Simulation summary

Task: estimate the r2SCAN meta-GGA result for an O atom (bonded to 1 In and 2 Ga; 3.55 Å from the defect) at interstitial H (charge -1; as H on metal; nearest metals Zn at 1.6 Å, Zn at 1.7 Å, Ga at 2.5 Å, Ga at 2.8 Å and In at 3.5 Å) in amorphous InGaZnO<sub>4</sub> (remark: not checked against measurements; a learned potential made the glass; usually not the lowest form at this charge; includes a lasting rearrangement of the glass; without the cell's charged background, about 0.2 eV higher per unit of positive charge; with the core hole its sign may differ).
Answer: initial-state O 1s core-level shift (CLS) from the mean O binding energy in the defect-free film 0.76 eV and O 1s binding energy shift without final-state effects, relative to the same atom in the absence of the defect 0.12 eV